Formula & Symmetry & Case & Method & Remark & Result & expt. \\
\hline
orthorhombic antimony selenide & Pnma & start: r²SCAN & GW (G₀W₀@r2SCAN) & - & calculated band gap 1.46 eV & band gap 1.2 eV (orthorhombic, 0 K, approximate) \\
Sc4Se3S2 & C2/m & (101) surface & r²SCAN & - & work function φ 3.61 eV & - \\
Nb$_{5}$V$_{2}$ (110) surface & I4/mmm & - & r²SCAN & - & γ$_{surf}$ 2.22 J/m^2 & - \\
Sr$_{2}$MgTeO$_{6}$ & C2/m & - & HSE06+D3 & - & formation energy per atom -2.52 eV per atom & - \\
Hf$_{4}$NiGe$_{4}$ (112) surface & C2/m & non-spin-polarized & GGA-PBEsol & - & work function φ 4.33 eV & - \\
wurtzite magnesium telluride & - & start: r²SCAN & G₀W₀@r2SCAN & - & smallest direct quasiparticle gap from G0W0 on top of r2SCAN 4.07 eV; direct QP gap minus fundamental QP gap (G_0W_0 from r2SCAN) 0.00 eV & band gap 3.49 eV (β, wurtzite, direct) \\
Pr$_{17}$Dy$_{6}$SbO$_{36}$ & P1 & - & r²SCAN & 4f levels left out & calculated band gap 3.68 eV & - \\
Ni2Ge3O8 & C2/m & - & HSE & - & calculated band gap 4.24 eV & - \\
CsPrZnTe$_{3}$ & Cmcm & - & the study of doping limits (r2SCAN, against HSE06's band edges) & - & n-type doping limit below the conduction band minimum 0.30 eV; E$_{pin}$(p-type) − E$_{VBM}$ -0.31 eV & - \\
Y7GaNb8O32 & P1 & - & r2SCANh & - & formation energy per atom -3.34 eV per atom & - \\
Bi$_{2}$Te$_{2}$O$_{7}$ & C2/m & - & r²SCAN & - & ρ$_{calc}$ 7.04 g/cc; decomposition energy (negative if stable) 52 meV/atom; cohesive energy 3.81 eV per atom & - \\
U$_{2}$Ru$_{5}$In (041) surface & Pbam & - & r²SCAN & - & work function φ 3.95 eV & - \\
LaLu$_{15}$O$_{16}$Se$_{8}$ & Cm & - & r2SCANh & - & V/N 16.5 Å^3/atom & - \\
Sc4AgZn3 & P4/mmm & (104) surface & r²SCAN & - & γ$_{surf}$ 1.40 J/m^2 & - \\
Sn3GeO8 & Immm & interstitial Cd & a hydrogen-like model (on r2SCAN's band mass) & a hydrogen-like estimate & defect donor level below the conduction band edge 0.02 eV; depth of the defect's deepest level from the nearer band edge 0.08 eV & - \\
SbAsSe$_{3}$ & P2$_{1}$/c & - & HSE & - & calculated band gap 1.76 eV & - \\
Mn$_{4}$Si$_{7}$ & P$\bar{4}$c2 & - & GGA-PBEsol & - & net spin moment 0.00 μB/atom & - \\
Cs$_{2}$Mo$_{3}$O$_{10}$ & C2/c & - & r²SCAN & - & net spin moment 0.00 μB/atom & - \\
double perovskite Ba$_{2}$LuSbO$_{6}$ & - & - & r2SCAN+rVV10 & - & ρ$_{calc}$ 7.60 g/cc; decomposition energy (negative if stable) -129 meV/atom; cohesive energy 5.89 eV per atom & - \\
Sr7Ti6Ir2NbO24 & P1 & - & r²SCAN & - & V/N 12.0 Å^3/atom & - \\
SrW$_{5}$B$_{18}$ & P3m1 & - & r²SCAN & - & net spin moment 0.00 μB/atom & - \\
MgV4Ru5 & P4/mmm & - & r²SCAN & the magnetic order is undecided & max. atomic moment 0.59 Bohr magnetons; saturation magnetisation μ_0M_s 0.12 T; abs((N_↑ − N_↓)/(N_↑ + N_↓)) at E$_{F}$ 57 %; min(E$_{non}$-FM) − E$_{FM}$ 0.0 meV per magnetic atom & - \\
Nb$_{2}$W$_{3}$Mo$_{2}$ (20$\bar{2}$5) surface & R$\bar{3}$m & - & r²SCAN & - & work function φ 3.90 eV & - \\
Nb3Te2 & I4/mmm & - & rev-vdW-DF2 & - & ρ$_{calc}$ 7.91 g/cc; decomposition energy (negative if stable) -9 meV/atom; density of states at the Fermi level 0.53 per eV per atom & - \\